Simulation summary

According to r2SCAN+U, NiRuF$_{6}$ (R$\bar{3}$) has a phonon cutoff frequency of 674 cm^-1, a frequency of the highest longitudinal optical (LO) mode at the Γ point of 673 cm^-1, an arithmetic mean of the phonon frequencies of 305 cm^-1, a Debye temperature θ$_{D}$ from the average phonon frequency of 585 K, a largest gap in the phonon spectrum of 58 cm^-1 and a zero-point energy correction of 56.7 meV atom⁻¹.
At the r²SCAN level, Ca$_{2}$Hf$_{3}$O$_{8}$ (C2/m) shows a phonon cutoff frequency of 680 cm^-1, a frequency of the highest longitudinal optical (LO) mode at the Γ point of 674 cm^-1, an arithmetic mean of the phonon frequencies of 341 cm^-1, a Debye temperature θ$_{D}$ from the average phonon frequency of 653 K, a largest gap in the phonon spectrum of 0 cm^-1 and a zero-point energy correction of 63.3 meV atom⁻¹.
At the r²SCAN level, Ca$_{4}$GeSi (R$\bar{3}$m) shows a phonon cutoff frequency of 279 cm^-1, a frequency of the highest longitudinal optical (LO) mode at the Γ point of 276 cm^-1, an arithmetic mean of the phonon frequencies of 161 cm^-1, a Debye temperature θ$_{D}$ from the average phonon frequency of 310 K, a largest gap in the phonon spectrum of 0 cm^-1 and a zero-point energy correction of 30.0 meV atom⁻¹.
At the r²SCAN level, KCr$_{3}$S$_{5}$ (C2/m) shows a phonon cutoff frequency of 400 cm^-1, a frequency of the highest longitudinal optical (LO) mode at the Γ point of 393 cm^-1, an arithmetic mean of the phonon frequencies of 235 cm^-1, a Debye temperature θ$_{D}$ from the average phonon frequency of 451 K, a largest gap in the phonon spectrum of 0 cm^-1 and a zero-point energy correction of 43.7 meV atom⁻¹.
At the r²SCAN level, SrCu$_{2}$O$_{3}$ (Cmmm) shows a phonon cutoff frequency of 665 cm^-1, a frequency of the highest longitudinal optical (LO) mode at the Γ point of 665 cm^-1, an arithmetic mean of the phonon frequencies of 287 cm^-1, a Debye temperature θ$_{D}$ from the average phonon frequency of 551 K, a largest gap in the phonon spectrum of 22 cm^-1 and a zero-point energy correction of 53.4 meV atom⁻¹. Measurements on it find a Debye temperature of 400 K (calorimetric, approximate value, low-temperature specific heat).
According to r2SCAN+rVV10, CsYZnTe$_{3}$ (Cmcm) has a phonon cutoff frequency of 203 cm^-1, a frequency of the highest longitudinal optical (LO) mode at the Γ point of 203 cm^-1, an arithmetic mean of the phonon frequencies of 101 cm^-1, a Debye temperature θ$_{D}$ from the average phonon frequency of 193 K, a largest gap in the phonon spectrum of 0 cm^-1 and a zero-point energy correction of 18.8 meV atom⁻¹.
According to r2SCAN+rVV10, Sr$_{2}$Ca$_{2}$Bi$_{2}$O (I4/mmm) has a phonon cutoff frequency of 368 cm^-1, a frequency of the highest longitudinal optical (LO) mode at the Γ point of 329 cm^-1, an arithmetic mean of the phonon frequencies of 144 cm^-1, a Debye temperature θ$_{D}$ from the average phonon frequency of 277 K, a largest gap in the phonon spectrum of 0 cm^-1 and a zero-point energy correction of 26.9 meV atom⁻¹.
According to r2SCAN+U, BaMnAlF$_{7}$ (C2/c) has a phonon cutoff frequency of 685 cm^-1, a frequency of the highest longitudinal optical (LO) mode at the Γ point of 685 cm^-1, an arithmetic mean of the phonon frequencies of 286 cm^-1, a Debye temperature θ$_{D}$ from the average phonon frequency of 548 K, a largest gap in the phonon spectrum of 74 cm^-1 and a zero-point energy correction of 53.1 meV atom⁻¹.
At the r2SCAN+U level, Sr5Cr5O14 (R-3m) (remark: has imaginary modes; may be too low, without LO-TO splitting) shows a phonon cutoff frequency of 861 cm^-1.
According to r²SCAN, RbLaSi(CN$_{2}$)$_{4}$ (I$\bar{4}$) has a phonon cutoff frequency of 2277 cm^-1, a frequency of the highest longitudinal optical (LO) mode at the Γ point of 2256 cm^-1, an arithmetic mean of the phonon frequencies of 587 cm^-1, a Debye temperature θ$_{D}$ from the average phonon frequency of 1126 K, a largest gap in the phonon spectrum of 797 cm^-1 and a zero-point energy correction of 109.2 meV atom⁻¹.
According to r2SCAN+rVV10, C$_{4}$H$_{4}$MnN$_{8}$O$_{2}$ (P2$_{1}$/c) has a phonon cutoff frequency of 3246 cm^-1, an arithmetic mean of the phonon frequencies of 878 cm^-1, a Debye temperature θ$_{D}$ from the average phonon frequency of 1685 K, a largest gap in the phonon spectrum of 992 cm^-1, a zero-point energy correction of 163.3 meV atom⁻¹ and a constant-volume specific heat capacity at 298 K of 0.929 kJ/(kg K).
At the r²SCAN level, Bi2Ge3O9 (P63/m) shows a phonon cutoff frequency of 909 cm^-1, a frequency of the highest longitudinal optical (LO) mode at the Γ point of 909 cm^-1, an arithmetic mean of the phonon frequencies of 365 cm^-1, a Debye temperature θ$_{D}$ from the average phonon frequency of 699 K, a largest gap in the phonon spectrum of 192 cm^-1 and a zero-point energy correction of 67.8 meV atom⁻¹.
According to r2SCAN+U, Ni$_{3}$O$_{4}$ (Cmmm) has a phonon cutoff frequency of 663 cm^-1, a frequency of the highest longitudinal optical (LO) mode at the Γ point of 661 cm^-1, an arithmetic mean of the phonon frequencies of 397 cm^-1, a Debye temperature θ$_{D}$ from the average phonon frequency of 762 K, a largest gap in the phonon spectrum of 0 cm^-1 and a zero-point energy correction of 73.9 meV atom⁻¹.
According to r²SCAN, LBO (LiB$_{3}$O$_{5}$) has a phonon cutoff frequency of 1568 cm^-1, a frequency of the highest longitudinal optical (LO) mode at the Γ point of 1568 cm^-1, an arithmetic mean of the phonon frequencies of 668 cm^-1, a Debye temperature θ$_{D}$ from the average phonon frequency of 1282 K, a largest gap in the phonon spectrum of 115 cm^-1 and a zero-point energy correction of 124.3 meV atom⁻¹.
At the r²SCAN level, Co2PtS4 (Fd-3m) shows a phonon cutoff frequency of 439 cm^-1, an arithmetic mean of the phonon frequencies of 252 cm^-1, a Debye temperature θ$_{D}$ from the average phonon frequency of 484 K, a largest gap in the phonon spectrum of 10 cm^-1, a zero-point energy correction of 46.9 meV atom⁻¹ and a constant-volume specific heat capacity at 298 K of 0.345 kJ/(kg K).
According to r2SCAN+rVV10, Ag$_{2}$HgGeTe$_{2}$S$_{2}$ (C2) has a phonon cutoff frequency of 382 cm^-1, a frequency of the highest longitudinal optical (LO) mode at the Γ point of 382 cm^-1, an arithmetic mean of the phonon frequencies of 136 cm^-1, a Debye temperature θ$_{D}$ from the average phonon frequency of 260 K, a largest gap in the phonon spectrum of 72 cm^-1 and a zero-point energy correction of 25.2 meV atom⁻¹.
According to r2SCAN+rVV10, Cd2TeS (R3m) has a phonon cutoff frequency of 288 cm^-1, a frequency of the highest longitudinal optical (LO) mode at the Γ point of 288 cm^-1, an arithmetic mean of the phonon frequencies of 133 cm^-1, a Debye temperature θ$_{D}$ from the average phonon frequency of 255 K, a largest gap in the phonon spectrum of 38 cm^-1 and a zero-point energy correction of 24.7 meV atom⁻¹.
At the r²SCAN level, AgAuIn$_{2}$O$_{4}$ (P$\bar{6}$m2) (remark: may be too low, without LO-TO splitting) shows a phonon cutoff frequency of 659 cm^-1.
At the r²SCAN level, CaAs$_{2}$O$_{6}$ (P$\bar{3}$1m) shows a phonon cutoff frequency of 786 cm^-1, a frequency of the highest longitudinal optical (LO) mode at the Γ point of 786 cm^-1, an arithmetic mean of the phonon frequencies of 436 cm^-1, a Debye temperature θ$_{D}$ from the average phonon frequency of 837 K, a largest gap in the phonon spectrum of 0 cm^-1 and a zero-point energy correction of 81.2 meV atom⁻¹.
At the r²SCAN level, Cs$_{3}$ReO$_{5}$ (Cmcm) shows a phonon cutoff frequency of 879 cm^-1.
At the r²SCAN level, AgHf$_{2}$TeO$_{8}$ (Cmmm) shows a phonon cutoff frequency of 836 cm^-1, an arithmetic mean of the phonon frequencies of 357 cm^-1, a Debye temperature θ$_{D}$ from the average phonon frequency of 685 K, a largest gap in the phonon spectrum of 0 cm^-1, a zero-point energy correction of 66.4 meV atom⁻¹ and a constant-volume specific heat capacity at 298 K of 0.317 kJ/(kg K).
According to r²SCAN, Ca$_{2}$MgNpN$_{4}$ (I4/mmm) has a phonon cutoff frequency of 722 cm^-1, a frequency of the highest longitudinal optical (LO) mode at the Γ point of 722 cm^-1, an arithmetic mean of the phonon frequencies of 323 cm^-1, a Debye temperature θ$_{D}$ from the average phonon frequency of 620 K, a largest gap in the phonon spectrum of 0 cm^-1 and a zero-point energy correction of 60.1 meV atom⁻¹.
According to r²SCAN, Ca$_{3}$Al$_{3}$SbSi$_{2}$O$_{14}$ (P321) has a phonon cutoff frequency of 1053 cm^-1, a frequency of the highest longitudinal optical (LO) mode at the Γ point of 1053 cm^-1, an arithmetic mean of the phonon frequencies of 447 cm^-1, a Debye temperature θ$_{D}$ from the average phonon frequency of 858 K, a largest gap in the phonon spectrum of 32 cm^-1 and a zero-point energy correction of 83.2 meV atom⁻¹.
According to r2SCAN+rVV10, CsYSe4 (P4/nbm) has a phonon cutoff frequency of 267 cm^-1, an arithmetic mean of the phonon frequencies of 125 cm^-1, a Debye temperature θ$_{D}$ from the average phonon frequency of 240 K, a largest gap in the phonon spectrum of 50 cm^-1, a zero-point energy correction of 23.3 meV atom⁻¹ and a constant-volume specific heat capacity at 298 K of 0.268 kJ/(kg K).
At the r2SCAN+U level, Fe$_{2}$O$_{2}$(TeO$_{3}$) (P2$_{1}$/c) shows a phonon cutoff frequency of 777 cm^-1, an arithmetic mean of the phonon frequencies of 351 cm^-1, a Debye temperature θ$_{D}$ from the average phonon frequency of 673 K, a largest gap in the phonon spectrum of 0 cm^-1, a zero-point energy correction of 65.3 meV atom⁻¹ and a constant-volume specific heat capacity at 298 K of 0.483 kJ/(kg K).
At the r2SCAN+rVV10 level, Rb2NaP (P63/mmc) shows a phonon cutoff frequency of 222 cm^-1, a frequency of the highest longitudinal optical (LO) mode at the Γ point of 222 cm^-1, an arithmetic mean of the phonon frequencies of 109 cm^-1, a Debye temperature θ$_{D}$ from the average phonon frequency of 209 K, a largest gap in the phonon spectrum of 12 cm^-1 and a zero-point energy correction of 20.3 meV atom⁻¹.
At the r2SCAN+rVV10 level, CaCl$_{2}$·6H$_{2}$O (P321) shows a phonon cutoff frequency of 3669 cm^-1, a frequency of the highest longitudinal optical (LO) mode at the Γ point of 3669 cm^-1, an arithmetic mean of the phonon frequencies of 1075 cm^-1, a Debye temperature θ$_{D}$ from the average phonon frequency of 2063 K, a largest gap in the phonon spectrum of 1839 cm^-1 and a zero-point energy correction of 200.0 meV atom⁻¹.
According to r²SCAN, IrSiSe (P2$_{1}$/c) has a phonon cutoff frequency of 510 cm^-1, an arithmetic mean of the phonon frequencies of 238 cm^-1, a Debye temperature θ$_{D}$ from the average phonon frequency of 457 K, a largest gap in the phonon spectrum of 78 cm^-1, a zero-point energy correction of 44.3 meV atom⁻¹ and a constant-volume specific heat capacity at 298 K of 0.220 kJ/(kg K).
According to r²SCAN, SmMgIn (P$\bar{6}$2m) has a phonon cutoff frequency of 270 cm^-1, an arithmetic mean of the phonon frequencies of 133 cm^-1, a Debye temperature θ$_{D}$ from the average phonon frequency of 256 K, a largest gap in the phonon spectrum of 45 cm^-1, a zero-point energy correction of 24.8 meV atom⁻¹ and a constant-volume specific heat capacity at 298 K of 0.248 kJ/(kg K).
At the r2SCAN+rVV10 level, In$_{4}$AsP$_{3}$ (P$\bar{4}$3m) shows a phonon cutoff frequency of 338 cm^-1, a frequency of the highest longitudinal optical (LO) mode at the Γ point of 333 cm^-1, an arithmetic mean of the phonon frequencies of 192 cm^-1, a Debye temperature θ$_{D}$ from the average phonon frequency of 368 K, a largest gap in the phonon spectrum of 67 cm^-1 and a zero-point energy correction of 35.6 meV atom⁻¹.
According to r²SCAN, CaPdSeO$_{6}$ (P312) has a phonon cutoff frequency of 712 cm^-1, a frequency of the highest longitudinal optical (LO) mode at the Γ point of 710 cm^-1, an arithmetic mean of the phonon frequencies of 412 cm^-1, a Debye temperature θ$_{D}$ from the average phonon frequency of 790 K, a largest gap in the phonon spectrum of 76 cm^-1 and a zero-point energy correction of 76.6 meV atom⁻¹.
According to r²SCAN, Sr$_{2}$Ca$_{2}$P$_{2}$O (I4/mmm) has a phonon cutoff frequency of 477 cm^-1, a frequency of the highest longitudinal optical (LO) mode at the Γ point of 456 cm^-1, an arithmetic mean of the phonon frequencies of 197 cm^-1, a Debye temperature θ$_{D}$ from the average phonon frequency of 378 K, a largest gap in the phonon spectrum of 33 cm^-1 and a zero-point energy correction of 36.6 meV atom⁻¹.